DFT results

| Formula | System | Theory | Remark | Electronic reaction energy [eV] | Reaction free energy with each gas at 1 bar (200 °C) [eV] | Reaction free energy with each gas at 1 bar (300 °C) [eV] | Reaction free energy with each gas at 1 bar (400 °C) [eV] |
|---|---|---|---|---|---|---|---|
| the reaction Ru(C6H6)(chd)(g) + 1/2 Si2H6(g) → RuSi(s) + 2 C6H6(g) + 5/2 H2(g) | chd: 1,3-cyclohexadiene | r2SCAN+rVV10//rev-vdW-DF2 | this method missed its lab check, putting depositions too far uphill | -2.45 | -4.48 | -4.84 | -5.21 |
| reaction Mo(N(CH3)2)4(g) + 4 HI(g) → Mo(s) + 2 CH3NCH2(g) + 4 CH3I(g) + 2 NH3(g) | - | r2SCAN+rVV10//rev-vdW-DF2 | this method missed its lab check, putting depositions too far uphill | -0.33 | -2.62 | -3.12 | -3.61 |
| conversion of MoO₂Cl₂(g) + 2 Si₂Cl₆(g) + 5 H₂(g) into MoSi₂(s) + 2 SiCl₃OH(g) + 8 HCl(g) | - | optB88-vdW//rev-vdW-DF2 | this method missed its lab check, putting depositions too far uphill | 2.49 | 1.12 | 0.80 | 0.48 |
| reaction Rh(acac)(CO)2(g) + 3 N2H4(g) → Rh(s) + 4 CO(g) + 7/2 H2(g) + 3 N2(g) + 3 CH4(g) | acac: acetylacetonate | r2SCAN+rVV10//rev-vdW-DF2 | this method missed its lab check, putting depositions too far uphill | 1.12 | -6.49 | -7.78 | -9.08 |
| reaction 2 Ru(acac)3(g) + 21/2 [AlH(CH3)2]2(g) → Ru2Al3(s) + 4 AlH2(acac)(g) + 14 Al(CH3)3(g) + 2 Hacac(g) + 11/2 H2(g) | Hacac: acetylacetone (enol), acac: acetylacetonate | RPBE//rev-vdW-DF2 | this method missed its lab check, putting depositions too far uphill | -4.73 | -15.19 | -17.18 | -19.18 |
| the reaction Cu(hfac)(vtms)(g) + 3 Al(CH3CH(CH2)CH3)3(g) → CuAl2(s) + Al(CH3CH(CH2)CH3)2(hfac)(g) + vtms(g) + 7/2 CH3CH(CH3)CH3(g) + 7/2 CH3C(CH2)CH3(g) | hfac: hexafluoroacetylacetonate, vtms: vinyltrimethylsilane, SiC5H12 | RPBE//rev-vdW-DF2 | this method missed its lab check, putting depositions too far uphill | -3.47 | -7.23 | -7.97 | -8.69 |
| the reaction 2 Co(CO)3(NO)(g) + 9 AlH(CH3)2(g) → Co2Al9(s) + 2 HCN(g) + 8 CO(g) + 19/2 H2(g) + 14 CH3(g) | - | RPBE//rev-vdW-DF2 | this method missed its lab check, putting depositions too far uphill | 24.14 | 9.16 | 6.51 | 3.89 |
| reaction Ir(C2H4)2(acac)(g) + 16 H2O(g) → Ir(s) + 9 CO2(g) + 47/2 H2(g) | acac: acetylacetonate | r2SCAN+rVV10//rev-vdW-DF2 | this method missed its lab check, putting depositions too far uphill | 9.29 | -2.96 | -4.64 | -6.38 |
| reaction Ni(CO)₄(g) + 2 SiH₃CH₃(g) → NiSi₂(s) + 4 CO(g) + 2 H₂(g) + 2 CH₄(g), per Ni(CO)₄ consumed | - | r2SCAN+rVV10//rev-vdW-DF2 | this method missed its lab check, putting depositions too far uphill | 1.01 | -1.99 | -2.58 | -3.16 |
| the reaction 2 WOF4(g) + 3 SiCl4(g) + 6 H2(g) → W(s) + WO2F2(g) + 3 SiF2(g) + 12 HCl(g) | - | r2SCAN+rVV10//rev-vdW-DF2 | this method missed its lab check, putting depositions too far uphill | 11.02 | 6.69 | 5.81 | 4.95 |
| reaction Ta(N(CH3)2)5(g) + 3/2 [Al(N(CH3)2)3]2(g) → Al3Ta(s) + 9/2 HN(CH3)2(g) + 19/2 CH3NCH2(g) + 5/2 H2(g) | - | rev-vdW-DF2 | this method missed its lab check, putting depositions too far uphill | 16.18 | 3.93 | 1.67 | -0.58 |
| Ir₄Si₅ deposition via 4 IrCl(CO)₃(g) + 14 SiH₃Cl(g) → Ir₄Si₅(s) + 9 SiCl₂(g) + 12 CO(g) + 21 H₂(g) | - | optB88-vdW//rev-vdW-DF2 | this method missed its lab check, putting depositions too far uphill | 10.44 | -5.49 | -8.44 | -11.40 |
| reaction Ir(Me-amd)(CO)2(g) + SiH2Cl2(g) → IrSi(s) + 1/2 CH3CHNCH3(g) + 1/2 CH3NCCH2(g) + CH2NH(g) + 2 CO(g) + 2 HCl(g) | Me-amd: N,N'-dimethylacetamidinate | r2SCAN+rVV10//rev-vdW-DF2 | this method missed its lab check, putting depositions too far uphill | 3.33 | 0.36 | -0.19 | -0.74 |
| reaction 13/6 NbSi2(s) + Nb(CH3O)5(g) → 5/2 SiO2(s) + 19/6 NbC(s) + 11/6 SiC(s) + 15/2 H2(g) | - | RPBE//rev-vdW-DF2 | this method missed its lab check, putting depositions too far uphill | -5.64 | -9.95 | -10.52 | -11.10 |
| reaction 3 Ir(CH2CHCH2)(CO)3(g) + 5 SiH4(g) → Ir3Si5(s) + 3 CH3CHCH2(g) + 9 CO(g) + 17/2 H2(g) | - | r2SCAN+rVV10//rev-vdW-DF2 | this method missed its lab check, putting depositions too far uphill | -1.70 | -9.76 | -11.32 | -12.88 |
| the reaction 3 Mo(N(CH3)2)4(g) + 1/2 Si2Cl6(g) → Mo3Si(s) + 12 CH3NCH2(g) + 9/2 H2(g) + 3 HCl(g) | - | rev-vdW-DF2 | this method missed its lab check, putting depositions too far uphill | 10.61 | -2.65 | -4.98 | -7.33 |